* AgBO2 (space group Cc): r2SCAN meta-GGA elastic shear modulus 11 GPa, E 29 GPa
* Gd16Ga8O35 (space group P1): r2SCAN meta-GGA elastic shear modulus 54 GPa, E 141 GPa
* Y3RhC4 (space group C2/m): r2SCAN+rVV10 elastic shear modulus 43 GPa, E 116 GPa
* SiAs2Se4 (space group P4_2/m): r2SCAN+rVV10 elastic shear modulus 7 GPa, E 18 GPa
* Na7AgSi4O12 (space group P1): r2SCAN meta-GGA elastic shear modulus 35 GPa, E 91 GPa
* Ag2TaNbO6 (space group C2/m): r2SCAN meta-GGA elastic shear modulus 26 GPa, E 69 GPa
* InGaN2 (space group I-42d): r2SCAN meta-GGA elastic shear modulus 79 GPa, E 204 GPa
* Y3Pd2 (space group R-3): r2SCAN meta-GGA elastic shear modulus 9 GPa, E 26 GPa
* Y7Zr8N16 (space group R-3m): DFT (PBEsol) elastic shear modulus 132 GPa, E 325 GPa
* MgHfSe3 (space group R-3): r2SCAN meta-GGA elastic shear modulus 31 GPa, E 81 GPa
* Sc2Ti3B2C4 (space group P6_3/mmc): r2SCAN meta-GGA elastic shear modulus 169 GPa, E 403 GPa
* ThGe (space group P6_3/mmc): r2SCAN meta-GGA elastic shear modulus 43 GPa, E 112 GPa
* Zr2Co2Ga3Al7 (space group Pmm2): r2SCAN meta-GGA elastic shear modulus 82 GPa, E 201 GPa
* Al2TeS4 (space group I4/m): r2SCAN meta-GGA elastic shear modulus 23 GPa, E 52 GPa
* Cs2WO(O2)F4 (space group P-1): r2SCAN+rVV10 elastic shear modulus 12 GPa, E 31 GPa
* NiIn3 (space group Pnma): r2SCAN meta-GGA elastic shear modulus 31 GPa, E 82 GPa
* CsGa4O(OH)3F8 (space group Cm): r2SCAN meta-GGA elastic shear modulus 41 GPa, E 104 GPa
* K2Zn3O4 (space group C2/c): r2SCAN meta-GGA elastic shear modulus 30 GPa, E 77 GPa
* Cu5GaRuV6O23 (space group P2_1): r2SCAN+U+rVV10 elastic shear modulus 45 GPa, E 117 GPa
* Ta6RhGa (space group Pm-3): r2SCAN meta-GGA elastic shear modulus 100 GPa, E 259 GPa
* LN-type ZnTiO3: r2SCAN meta-GGA elastic shear modulus 79 GPa, E 208 GPa
* Lu2W3O12 (space group Pbcn): r2SCAN meta-GGA elastic shear modulus 20 GPa, E 51 GPa
* Y2MgNiO6 (space group R-3): r2SCAN+U elastic shear modulus 74 GPa, E 193 GPa
* Li4Hg2Al2SiS9 (space group C2): r2SCAN meta-GGA elastic shear modulus 20 GPa, E 52 GPa